HfSiO4 (space group I41/amd), B on Si's site next to Y on Hf's site, charge 0, Cs symmetry / PBEsol at r2SCAN's lattice / ⟨d(B–O)⟩ over 2 O neighbors of the defect B 1.384 Å